Calculated properties

In diffusion within the Σ5 symmetric tilt grain boundary with (210) boundary plane and [001] tilt axis in fcc Rh by DFT-r2SCAN (remark: this method missed its lab check) → substitutional In energy relative to the most stable In site there 0.00 eV, energy of the In–vacancy pair on the Rh lattice sites above the In ground-state configuration there 0.46 eV, energy difference between the In interstitial or interstitialcy and the most stable state of In there 1.14 eV
Hf in P63/mmc, vacancy-mediated migration of beryllium, Hf-site substitutional–vacancy pair, vacancy also on the Hf site by PBEsol on r2SCAN geometries (remark: not checked against measurements) → in-plane migration barrier, (001) plane 0.87 eV, upper-bound activation energy for migration in three dimensions 0.99 eV, highest saddle-point energy for solute jumps, relative to the most stable solute–vacancy pair 0.87 eV, binding energy of the solute–vacancy pair (positive values mean binding) -0.02 eV
O-deficient site (V_O) with added N close to the a-SiO2/a-InGaZnO4 interface, z = 6.3 Å into amorphous InGaZnO4, with z = 0 at interface 2 by HISS (remark: one site in one model; an unsure charge correction; a lower structure may be missing; not checked against measurements) → binding energy of N relative to a free N atom (positive if bound), Fermi level at the CBM of amorphous InGaZnO4 4.27 eV
(111)-oriented silicon passivated with one hydrogen atom on each topmost atom, ordered monolayer of the alkene C8H3F5 (Si-H* + R-CH=CH2 → Si-CH2CH2R*, R = pentafluorophenyl), areal density 3.13 nm⁻², 2-molecule supercell by r2SCAN+rVV10 on rev-vdW-DF2 geometries (remark: this kind of calculation missed its lab check; such changes were mostly too negative) → work function change upon coating (vacuum level shift, no band bending) 0.91 eV
amorphous La2O3, reaction La-O + NH3 → La-NH2 + H-O of one molecule with one La-O bond, at one 2.36 Å bond picked as typical, with the attacked La bonded to 6 O, and the leaving O to 4 La at angles of 100°, 120° and 133° to the bond by r2SCAN+rVV10 (remark: a learned potential made the glass; other bonds change too; the attacked bond doesn't fully break) → ZPVE contribution to the reaction energy ΔEr (w.r.t. the gas-phase reactant and guest-free glass) 0.06 eV
bare, unpassivated (001) surface of the C54 polymorph of TiSi2, Ge atom (bonded to 2 Si of the surface) of reacted GeCl4 (split into Ge (on Si) and 4 × Cl (on Ti)), adsorbed at an areal density of 0.64/nm² by RPBE ΔSCF on r2SCAN+rVV10 geometries (remark: its lab check passed, but had no case like this; the thin slab distorts; the surface is metastable, as it has a lower form; a 3p hole stands in for the 3d one; other products may be lower) → Ge 3d5/2 core-level binding energy relative to EF (calibrated against one experimental peak) 29.11 eV
amorphous InGaZnO_x (In/Ga/Zn molar ratio 2/1/3), Zn atom (bonded to 4 O; 3.69 Å from the defect) at an O vacancy holding one H (charge +1; as H on metal; the missing O was bonded to 2 In and 2 Zn; nearest metals Zn at 2.0 Å, In at 2.3 Å, In at 2.3 Å, Zn at 3.0 Å and Zn at 3.1 Å) by DFT-r2SCAN (remark: not checked against measurements; a learned potential made the glass; without the cell's charged background, about 0.2 eV higher per unit of positive charge; with the core hole its sign may differ) → initial-state ΔBE(Zn 1s) vs. the Zn mean in the defect-free film 0.26 eV, Zn 1s binding energy shift without final-state effects, relative to the same atom in the absence of the defect 0.04 eV
freestanding (001)-oriented monoclinic Hf0.5Zr0.5O2 (P21/c) thin film with a thickness of 6 cation layers, Hf and Zr in alternate planes, 2×1 cell, bare, doped with 2 N for O and 1 O vacancy per 53 Å² cell, dopants in the outermost cation layer at the face with the lower vacuum level before doping by one-shot HSE06 on r2SCAN+rVV10 orbitals and geometries (remark: not checked against measurements) → dopant solution energy referenced to NH3 (taken up) and H2O (released) 2.314 eV per N
the reaction Ni(CO)4* → Ni(CO)3* + CO* on Ni/Si-terminated NiSi(111) precovered with 3.5 CH3 per nm², 1.16 nm² cell by r2SCAN+rVV10//rev-vdW-DF2 (remark: the same calculation in rev-vdW-DF2 missed its lab check on clean surfaces' barriers; the layer rearranges into a higher form than its reference, and a lower one may exist) → activation energy from the adsorbed reactant 0.37 eV, transition-state energy referenced to the vapour-phase reactant -0.07 eV
hydroxylated MgO(111), with 13.1 bridging OH per nm², Cl atom (in Cl3Ti; bonded to Ti; accepting an H bond from O; Cl-Ti 2.46 Å) of the adsorbed product of the step O-H* + TiCl4 → O-TiCl3* + HCl, coverage 1.09 per nm² by r2SCAN ΔSCF on r2SCAN+rVV10 geometries (remark: its lab check passed, but had no case like this; the product may have lower forms) → EB(Cl 2p3/2) (adsorbate-free surface E_vac = 0, calibrated to one experimental line) 200.54 eV
AlN, antimony atom occupying a nitrogen lattice site (Sb(N)), charge +3, spin 3/2, about C3v symmetry, nucleus: N with 4 Al at 1.82 to 1.91 Å, 3.42 Å from the atom with the most spin, mean of 3 alike by PBEsol on HSE06 geometries (remark: the ground state is unsure) → a_iso(¹⁴N) 1.63 MHz, axial part b of the ¹⁴N hyperfine interaction (A∥ = a_iso + 2b) 0.99 MHz, ¹⁴N NQCC 0.24 MHz, Voronoi spin population of the atom 0.057 electrons
a Si dangling bond (backed by three O) with added F near the interface of SiO2 on Si(111), 4.8 Å into the amorphous SiO2 from interface 2 by HISS (remark: one site in one model; the site was built around H, so may be tight; a lower structure may be missing; not checked against measurements) → energy change on passivation, with atoms exchanged with F2 molecules and the Fermi level at the centre of the silicon band gap (negative if energy is released) -6.45 eV, HF passivation energy E_pass with 1/2 H2 evolved (EF = Ev + Eg/2 of Si, exothermic if negative) -3.41 eV
gaseous ReMe, name: methylrhenium by binary-encounter-Bethe (BEB) theory on G0W0 levels//ωB97X-D3(BJ) (remark: not checked against measurements) → total EI cross section (8 eV) 0.346 Å², total EI cross section (10 eV) 1.14 Å², total EI cross section (12 eV) 2.29 Å², total EI cross section (15 eV) 3.99 Å², total EI cross section (20 eV) 6.45 Å², total EI cross section (30 eV) 9.22 Å²
substitutional Ga on the Al site near the interface of Al2O3 on cation-terminated In0.5Ga0.5As(001), 1.6 Å into the amorphous Al2O3 from interface 2, the lower cation-terminated (001) face of In0.5Ga0.5As against Al2O3, at a site bonded to 4 O by DFT-r2SCAN (remark: one site in one model; shallow levels aren't counted; includes a wider rearrangement of the stack) → thermodynamically stable charge state for all Fermi levels in the In0.5Ga0.5As gap 0.00 e
β-Si3N4(0001) with NH2 at 6.0 × 10¹⁴ cm⁻² and NH at 6.0 × 10¹⁴ cm⁻², reaction N-H* + Al2Me6 → N-Al2Me5* + CH4 (first ligand exchange), simulation cell of area 1.50 nm² by HSE06-D3(BJ)//r2SCAN+rVV10 → calculated thin-slab Eg including surface states prior to reaction 4.14 eV, top of the slab's occupied states referenced to vacuum before the step -4.87 eV, E_LUMO of the slab vs. vacuum (before the step) -0.73 eV, calculated E_gap (thin slab, incl. surface states, after reaction, any gas product removed) 4.13 eV, post-reaction HOMO level of the slab relative to E_vac (any gaseous by-product removed) -5.28 eV, post-reaction slab LUMO (vs. vacuum, any volatile product removed) -1.15 eV
low quartz (SiO2), silicon vacancy defect adjacent to a hydrogen interstitial (Vac(Si)–H(i)), net spin moment: 2 μB for charge +1, 1 μB for charge 0 by DFT-r2SCAN → mass-weighted structural difference ΔQ = (Σ mi ΔR_i²)^½ between charge states +1 and 0 8.06 amu^½ Å, largest shift in atomic position between the relaxed +1 and 0 charge states 1.15 angstrom
amorphous In-Zn-O with In:Zn = 1:2, Zn atom (bonded to 4 O; 3.31 Å from the defect) at an O vacancy (charge +2; the missing O was bonded to 2 In and 2 Zn; nearest metals Zn at 1.7 Å, In at 2.2 Å, In at 2.3 Å, Zn at 2.9 Å and Zn at 3.2 Å) by HSE06 on r2SCAN geometries (remark: such values missed their lab check; a learned potential made the glass) → ⁶⁷Zn quadrupolar coupling constant C_Q 25.7 MHz
freestanding (111)-oriented monoclinic HfO2 (P21/c) thin film with a thickness of 6 cation layers, Al-doped in the first subsurface cation layer, 2 Al on Hf sites and 1 oxygen vacancy per 49 Å², unpassivated by LDA on r2SCAN+rVV10 geometries (remark: the same calculation in r2SCAN+rVV10 missed its lab check) → ΔE_seg vs. mid-slab site (< 0 if segregation is favored) -0.323 eV per Al
H_i near the a-Al2O3/a-Si3N4 interface, d = 1.1 Å from interface 2 into a-Si3N4, bonding: 1 O (q = +1), 1 Al + 1 Si (q = -1), EF = VBM of a-Si3N4, reference: molecular H2 by HISS (remark: one site in one model; its depth differs with its charge; not checked against measurements) → formation energy (q = +1) -1.41 eV
a-InGaZnO4 obtained at a quenching rate of 3 K ps⁻¹, O atom (bonded to 2 In and 1 Ga; 3.35 Å from the defect) at an O vacancy with one H 2.4 Å away (charge -1; as H on metal; the missing O was bonded to 2 Ga and 1 Zn; the metals nearest to the vacant site are Zn at 1.4 Å, Ga at 1.4 Å, Ga at 2.0 Å, Zn at 3.4 Å and Zn at 3.7 Å) by HSE06 on r2SCAN geometries (remark: such values missed their lab check; a learned potential made the glass; it may ionize in a larger cell; metals trap two of the electrons, and in HSE06 such forms are almost never as stable as charge +1) → oxygen-17 quadrupolar coupling C_Q 3.64 MHz
amorphous In-Ga-Zn oxide (In:Ga:Zn = 1:4:1), O atom (of a hydroxyl; neighbours Ga at 1.87 Å (which has 4 O), In at 2.25 Å (6 O); H at 0.971 Å; 0.97 Å from the defect) at interstitial H (charge +1; as a hydroxyl; nearest metals Ga at 2.3 Å, In at 2.8 Å, Ga at 3.0 Å, Zn at 3.1 Å and Ga at 3.2 Å) by DFT-r2SCAN (remark: not checked against measurements; a learned potential made the glass; includes a lasting rearrangement of the glass; without the cell's charged background, about 0.2 eV higher per unit of positive charge; with the core hole its sign may differ) → initial-state ΔBE(O 1s) vs. the O mean in the defect-free film 0.70 eV, O 1s binding energy shift without final-state effects, relative to the same atom in the absence of the defect 1.47 eV
hydroxyl-terminated monoclinic HfO2(-111) with 2.3 terminal and 2.3 bridged OH per nm², band of the twist of CH2 bonded to C and Si (mixed with the rock of CH3 bonded to C; the lower in wavenumber of 2 such; one mode per cell) at the reacting site after the step O-H* + Si(nPr)Cl3 → O-Si(nPr)Cl2* + HCl, simulation cell of 1.3 nm² by DFT-PBEsol (remark: not checked against measurements; the product may have lower forms; rough, from few k-points) → per-cell infrared absorption intensity summed over x and y in the surface plane 21 km/mol
bare bixbyite Y2O3(111), O atom (in CH3O; bonded to C, and to 2 Y of the surface) of reacted MeOH (split into CH3O (on Y) and H (on O)), coverage 0.52 per nm² by r2SCAN ΔSCF on r2SCAN+rVV10 geometries (remark: not checked against measurements; other products may be lower) → O 1s core-level shift relative to O bonded to H and C in gas-phase methanol -3.49 eV, initial-state part of the O 1s shift (relative to O bonded to H and C in gaseous MeOH) -0.87 eV, final-state (screening) part of the O 1s shift (relative to O bonded to H and C in gaseous MeOH) -2.62 eV
fluorinated α-Al2O3(0001), with 10.2 F per nm², ligand transfer F* + AlCl(CH3)2 → CH3* + AlFCl(CH3), which hands CH3 to a top Al atom (originally bonded to 2 O and 2 F; already with 2 CH3 in place of as many F), 1.37 nm² cell by transition-state theory on ωB97M-V//r2SCAN+rVV10 (remark: r2SCAN+rVV10 missed its lab check on barriers; a lower path may exist; the barrier may be largely the molecule's release from another site; the products lie above the transition state; the starting surface has a lower form) → log10 k (k in s⁻¹) at 150 °C, starting from the adsorbed state -20.4, log10 k (k in s⁻¹) at 250 °C, starting from the adsorbed state -14.3, log10 k (k in s⁻¹) at 350 °C, starting from the adsorbed state -10.1